First-principles data

## oxidised-Co model wurtzite CoO(0001) with 5.7 bridging OH per nm² relative to amorphous SiO2 with 4.1 OH per nm², initial uptake of (cyclopentadienyl)tris(dimethylamido)hafnium with no inhibitor, partial pressure of the precursor: 10 Pa
transition-state theory on optB88-vdW//r2SCAN+rVV10 (no better than guessing on published processes) results
remark: r2SCAN+rVV10 missed its lab check on sticking probabilities; first steps on ideal surfaces, not a film's selectivity; one patch of a glass that a learned potential made; the slab has a lower form; this approach missed its lab check on selectivity; this method nearly closes the oxide's gap; uptake on oxidised Co may be too high
lg of the uptake rate on surface-oxidised Co relative to that on SiO2, at 150 °C: 0.0
lg of the uptake rate on surface-oxidised Co relative to that on SiO2, at 250 °C: 0.0
lg of the uptake rate on surface-oxidised Co relative to that on SiO2, at 350 °C: 0.0